First-principles data

Calculations on AlMg2Ca3 (space group P4/mmm) with r2SCAN yield a formation energy of -0.12 eV/atom.

Calculations on AuSrP (space group Cmc21) with r2SCAN yield a formation energy of -0.96 eV/atom.

With HSE06, we obtain for WTa6C7 (space group C2/m) (remark: doubtful: it includes the strain energy of another functional's geometry) a formation energy of -0.59 eV/atom.

With r2SCAN, we obtain for Pt5Fe4V (space group P4/mmm) a formation energy of -0.40 eV/atom.

With r2SCAN+D3(BJ), we obtain for AuAgBaF12 (space group Pmm2) a formation energy of -1.60 eV/atom.

With rVV10, we obtain for a sheet of Zr4S5SeTe2 (space group Pm) (1 layer) a formation energy of -1.34 eV/atom.

With rev-vdW-DF2, we obtain for Mo2TaW6Nb3 (space group Immm) (remark: doubtful: it includes the strain energy of another functional's geometry) a formation energy of -0.08 eV/atom.

With r2SCAN+D3(BJ), we obtain for Bi4TiHf3 (space group Pmmn) a formation energy of -0.23 eV/atom.

With SCAN+rVV10, we obtain for Cu3Ag2 (space group R-3m) (remark: doubtful: it includes the strain energy of another functional's geometry) a formation energy of 0.11 eV/atom.

With PET-OMat-S (machine-learned potential), we obtain for W3Mo3Si2 (space group R32) a formation energy of -0.19 eV/atom.

With r2SCAN+SOC, we obtain for Ru3Ir (space group P-6m2) (remark: doubtful: it includes the strain energy of another functional's geometry) a formation energy of -0.03 eV/atom.

Calculations on Hf3PdNi2Al3 (space group P-62m) with PET-OMat-S (machine-learned potential) yield a formation energy of -0.66 eV/atom.

Calculations on PtFe8 (space group I4/mmm) with PET-OMat-S (machine-learned potential) yield a formation energy of -0.04 eV/atom.

Calculations on ScZr2P (space group Cmcm) with PBEsol yield a formation energy of -0.88 eV/atom.

Calculations on Sc2I3 (space group C2/m) with PET-OMat-S+D3(BJ) (machine-learned potential) yield a formation energy of -1.28 eV/atom.

Calculations on MgBa5 (space group C2/m) with mBEEF (remark: doubtful: it includes the strain energy of another functional's geometry) yield a formation energy of 0.05 eV/atom.